PBEsol gives Ni2La3N3P2(100) surface in I4/mmm (7.5 Å thin film) a surface formation energy of 1.52 J/m^2.
r2SCAN+SOC gives NbSi2C3(100) surface in Imm2 (9.4 Å thin film) a surface formation energy of 1.98 J/m^2.
HSE06 predicts that NiMnCaP2(100) surface in I-4m2 (5.7 Å thin film) (remark: doubtful: it includes the strain energy of another functional's geometry) has a surface formation energy of 0.70 J/m^2.
r2SCAN gives Cu3Ni(11-20) surface in P-6m2 (7.5 Å thin film) (remark: doubtful: it includes the strain energy of another functional's geometry) a surface formation energy of 1.97 J/m^2.
PBEsol predicts that VTlK2Se4(001) surface in I-42m (15.3 Å thin film) has a surface formation energy of 0.21 J/m^2.
EAM (force field) gives Mo4Ti(10-11) surface in R-3m (11.0 Å thin film) a surface formation energy of 2.52 J/m^2.
MEAM (force field) gives NiCo4(001) surface in Immm (18.3 Å thin film) a surface formation energy of 1.91 J/m^2.
PET-OMAD-S (machine-learned potential) gives PdIrRu(11-20) surface in P3m1 (6.8 Å thin film) a surface formation energy of 2.71 J/m^2.
r2SCAN gives the (100) surface of BaPtNiAl5 in Imm2 (4.1 Å film) a surface formation energy of 1.21 J/m^2.
MACE-MPA-0 (machine-learned potential) gives In2CaSr2As4(010) surface in C2/m (8.5 Å thin film) a surface formation energy of 0.63 J/m^2.
r2SCAN gives Al2CuSc3(101) surface in P4/mmm (12.3 Å thin film) a surface formation energy of 1.64 J/m^2.
PBEsol predicts that the (100) surface of HfNi2Si2 in P4/nmm (3.7 Å film) has a surface formation energy of 2.13 J/m^2.